Calculated properties

Formula & Symmetry & System & Functional & Result \\
\hline
BaCaPb & P4/nmm & - & PBEsol & ΔE$_f$ -0.62 eV/atom \\
SiBi$_4$Te$_7$ & P$\bar{3}$m1 & point defect $\mathrm{Sb_{Bi}}$ (site 1 of 2), 1 in 16 & DSH & calculated maximum bandgap in the neighbourhood of the Fermi energy 0.770 eV; calculated occupied-unoccupied gap 0.770 eV \\
Zr$_8$Al$_2$C$_3$N$_3$ & P$\bar{3}$m1 & neutral point defect $\mathrm{V_{Al}}$, 48-atom cell & r²SCAN+rVV10+SOC & mean density of states in a window of roughly ±0.4 eV centred on E$_F$ 0.331 states/eV per atom \\
CsGaH4 & Pnma & Sn substituting for Ga, 12.5% Sn & HSE06 & calculated maximum bandgap in the neighbourhood of the Fermi energy 2.663 eV; calculated occupied-unoccupied gap 1.635 eV; cell spin magnetic moment 1 μ_B; largest local spin magnetic moment μ$_{spin}$ 0.212 μ_B \\